{"compound": "monoclinic Ge2Si5(1 0 0) surface", "space_group": "C2/m, No. 12", "system": "H-capped slab of thickness 15.7 Å", "method": "DFT (PBEsol)", "conduction band minimum below the vacuum level [eV]": 3.82}
{"compound": "orthorhombic Cd4HgS4Te(1 0 0) surface", "space_group": "Imm2, No. 44", "system": "8.5 Å thick", "method": "hybrid DFT (HSE06)", "conduction band minimum below the vacuum level [eV]": 4.11}
{"compound": "O3SiV", "system": "thin (001)-oriented layer, approximately 10 Å thick, indexed in the ordered unit cell, with S on the outermost O sites", "method": "hybrid DFT (HSE06)", "conduction band minimum below the vacuum level [eV]": 3.08}
{"compound": "monoclinic CGe3Si(0 1 0) surface", "space_group": "Cm, No. 8", "system": "7.3 Å thick", "method": "DFT (r2SCAN)", "conduction band minimum below the vacuum level [eV]": 4.51}
{"compound": "rhombohedral lead sesquioxide(11-20) surface", "space_group": "R-3, No. 148", "system": "8.6 Å thick", "method": "DFT (PBEsol)", "conduction band minimum below the vacuum level [eV]": 4.87}
{"compound": "MgCdZnS3", "space_group": "Imm2", "system": "(010) surface, 7.9 Å film", "method": "DFT (PBEsol)", "conduction band minimum below the vacuum level [eV]": 3.89}
{"compound": "trigonal CdPb5S6(10-10) surface", "space_group": "P-3m1, No. 164", "system": "3.6 Å thick", "method": "hybrid DFT (HSE06)", "conduction band minimum below the vacuum level [eV]": 3.36}
{"compound": "Hf2S3Se", "space_group": "Pm", "system": "sheet, 3 layers", "method": "GAM", "remark": "doubtful", "conduction band minimum below the vacuum level [eV]": 4.88}
{"compound": "AlGa3PSb3", "system": "thin (11-20)-oriented layer, approximately 8 Å thick, indexed in the ordered unit cell, with Bi on the outermost Sb sites", "method": "HISS", "conduction band minimum below the vacuum level [eV]": 3.52}
{"compound": "hafnium disulfide", "system": "tellurium on the sulfur site in a sheet, 1 in every 24 substituted", "method": "MGGAC", "conduction band minimum below the vacuum level [eV]": 5.18}
{"compound": "orthorhombic Cu2SSe2Si(1 0 0) surface", "space_group": "Cmc21, No. 36", "system": "5.7 Å thick", "method": "DFT (PBEsol)", "conduction band minimum below the vacuum level [eV]": 3.90}
{"compound": "Mg2SSe", "space_group": "Pmmn", "system": "(010) surface, 5.3 Å film", "method": "optB86b-vdW", "conduction band minimum below the vacuum level [eV]": 2.99}
{"compound": "rhombohedral platinum diselenide", "space_group": "R-3m, No. 166", "system": "ultrathin sheet, layer number N = 1", "method": "v2-sregTM", "conduction band minimum below the vacuum level [eV]": 4.38}
{"compound": "orthorhombic O5Si2Zn(0 0 1) surface", "space_group": "Cmcm, No. 63", "system": "14.6 Å thick", "method": "DFT (LDA)", "conduction band minimum below the vacuum level [eV]": 4.67}
{"compound": "tetragonal NaORb(1 0 0) surface", "space_group": "P4/nmm, No. 129", "system": "6.1 Å thick", "method": "hybrid DFT (HSE06)", "conduction band minimum below the vacuum level [eV]": 1.22}
{"compound": "rhombohedral CdPb3S2Se2(11-20) surface", "space_group": "R-3m, No. 166", "system": "4.2 Å thick", "method": "SCAN+rVV10", "conduction band minimum below the vacuum level [eV]": 3.16}